Calculated properties

At the HSE06 level, Fe₇Co₂Al₃ (C2/m) shows a DOS near EF (about ±0.4 eV) of 0.312 states/eV per atom, a spin polarization around the Fermi energy of -24.32 % and a max. atomic spin moment ms of 2.969 μ_B. At the BEEF-vdW level, Ba₆Sr₅CaMg₄ (C2/m) (+2% (010) biaxial strain) shows a DOS near EF (about ±0.4 eV) of 1.330 states/eV per atom. At the r2SCAN level, CoNi₂O₄ (Fd3̄m) (in the CoFe₂O₄ lattice) shows a DOS near EF (about ±0.4 eV) of 0.653 states/eV per atom, a spin polarization around the Fermi energy of 61.73 % and a max. atomic spin moment ms of 2.516 μ_B. According to HISS, Au2Sn3Pb (Pn-3m) (remark: doubtful) has a DOS near EF (about ±0.4 eV) of 0.499 states/eV per atom.